First-principles data

Calculations on a Ga atom (bonded to 4 O; 3.03 Å from the defect) at an O vacancy holding one H (charge -1; as H on metal; the missing O was bonded to 2 In and 2 Zn; nearest metals Zn at 1.7 Å, Zn at 1.9 Å, In at 2.7 Å, In at 2.7 Å and Ga at 3.2 Å) in InGaZnO4 (amorphous, quench rate = 270 K/ps) with HSE06 on r²SCAN geometries (remark: such values missed their lab check; a learned potential made the glass; metals trap two of the electrons, and in HSE06 such forms are almost never as stable as charge +1; includes a lasting rearrangement of the glass) yield a C_Q(⁷¹Ga) of 15.0 MHz.